Computed values

At the HSE level, a EuRbS2(11-20) slab (R-3m) (6.2 Å film) (remark: doubtful) shows a computed band gap of 0.9 eV.
At the r2SCAN+D3(BJ)-ATM level, a neutral V_Ba center in LaBaNO (Pmc2_1) (32-atom cell, from the pure elements) (remark: doubtful: it relaxed to a cell whose proportions differ from the given one's by over 8%) shows an E_form of 5.2 eV.
According to SevenNet-l3i5 (machine-learned potential), an Y_Ba center in ZrBaAs2O8 (C2/m) (1 in 4) has an energy of substitution of 0.2 eV.
At the HSE12s level, a neutral N vacancy (site 2 of 4) in Ti5NbC2N4 (P3m1) (48-atom cell) shows an average DOS within approximately ±0.4 eV of the Fermi level of 0.277 states/eV per atom.
According to HSE, RbKAlF5 (Pmmm) has a computed largest eigenvalue gap in the neighborhood of the Fermi level of 8.482 eV and a computed energy gap between occupied and unoccupied states of 8.482 eV.
According to WC, Al2Mo5Ti (P-4m2) (remark: doubtful: it includes the strain energy of another functional's geometry) has an E_form of -0.3 eV atom⁻¹.
At the HSE03 level, a neutral V_Pt center (site 3 of 3) in InPt5 (C2/m) (36-atom cell) shows an average DOS within approximately ±0.4 eV of the Fermi level of 0.690 states/eV per atom.
According to GGA-PBEsol, a neutral Nb_i center in In2AgNb (P4/mmm) (32-atom cell) has an average DOS within approximately ±0.4 eV of the Fermi level of 0.500 states/eV per atom.